Simulation summary

- TaSi [Cmmm]: PBEsol (remark: without LO-TO splitting) highest zone-center phonon 398 cm-1
- HfTiSi4 [Amm2], -1.5% uniaxial strain along [001]: PBE longest distance from Hf to its first shell of neighbours 2.985 Å, mean transverse strain 0.315 %
- Ca3Sc2Mn17Ge8 [Amm2]: PBE volume 15.6 Å³/atom
- MgCd2TeO6 [Fm-3m]: PBE density 6.444 g/cm³, mean distance to the nearest neighbour 2.101 Å, lattice constant a 7.869 Å, mean distance from the Cd site to its 12 nearest neighbours 2.783 Å